Calculated properties

crystal, symmetry, system, theory, remark, result, lab value
InGa2N3, "Cmc21, no. 36", "(100) surface plane, 15.0-Å-thick slab", PW91, -, calculated band gap 1.12 eV, -
LiGaSeS, "Cm, no. 8", -, PET-OMAD-S (machine-learned potential), -, incompressibility 38 GPa, -
BaAg2SnS4, I222, -, r2SCAN+rVV10, -, calculated band gap 0.78 eV, "band gap = 1.88 eV (orthorhombic, single crystal)"
InGaSSe, "R3m, no. 160", "2D sheet, 2-layer", PBE0@PBE, doubtful, ionisation energy 6.66 eV, -